- Al₂SbBr [Cm]: PET-OMAD-S+D3(BJ) (machine-learned potential) atomic volume 24.9 Å³/atom